Simulation summary

optB88-vdW predicts that a gallium atom occupying a germanium lattice site (Ga(Ge)) in BaAg2Ge2 [I4/mmm] (10% Ga) has a DOS within ~0.4 eV of E_F of 0.396 states/eV per atom.

DFT-PBEsol predicts that neutral rhodium on the palladium site (Rh(Pd)) in RhPdZnGa [P4mm] (32-atom cell) has a DOS within ~0.4 eV of E_F of 0.311 states/eV per atom.

DFT-PBEsol predicts that Hf substituting for V in VFe4Au [F-43m] (1 in 4) (remark: doubtful) has a DOS within ~0.4 eV of E_F of 0.836 states/eV per atom, a spin polarization around the Fermi energy of -14.62 %, a total spin moment m_s of the cell of 24.42 μB and a maximum site-projected spin moment of 1.805 μB.

WC predicts that a gold atom occupying a silver lattice site (Au(Ag)) (site 2 of 3) in Co5Ag3 [P3m1] (8.33% Au) has a DOS within ~0.4 eV of E_F of 0.944 states/eV per atom, a spin polarization around the Fermi energy of -66.13 %, a total spin moment m_s of the cell of 33.33 μB and a maximum site-projected spin moment of 1.722 μB.

r²SCAN-L gives an oxygen atom occupying a fluorine lattice site (O(F)) (2-fold site) in AgBF5 [P4/n] (5% O) a DOS within ~0.4 eV of E_F of 0.274 states/eV per atom.

rMS-RPBEl gives Te substituting for S (next to 2 Nb and 1 Ta) in a sheet of HfTaNb2S8 (1 in 24) a DOS within ~0.4 eV of E_F of 0.364 states/eV per atom.

AM05 predicts that TaV2W3 [P4/mmm] has a DOS within ~0.4 eV of E_F of 0.826 states/eV per atom.

DFT-HSE06 gives a silicon atom occupying a tin lattice site (Si(Sn)) in SnGe3 [R-3m] (1 in 8) a DOS within ~0.4 eV of E_F of 0.038 states/eV per atom.

DFT-r2SCAN gives Nb substituting for Zr (8-fold site) in Zr5MnSb3 [P63/mcm] (1 in 20) a DOS within ~0.4 eV of E_F of 0.662 states/eV per atom, a spin polarization around the Fermi energy of -9.94 %, a total spin moment m_s of the cell of 11.65 μB and a maximum site-projected spin moment of 3.587 μB.

r²SCAN+SOC gives SrMgCu2 [P63/mmc] a DOS within ~0.4 eV of E_F of 0.443 states/eV per atom.

HISS gives Co substituting for Cu in HfTiAuCu [P4mm] (25% Co) a DOS within ~0.4 eV of E_F of 0.460 states/eV per atom.

r²SCAN+D3(BJ) gives ZrSn3Te7S [Pm] a DOS within ~0.4 eV of E_F of 0.491 states/eV per atom.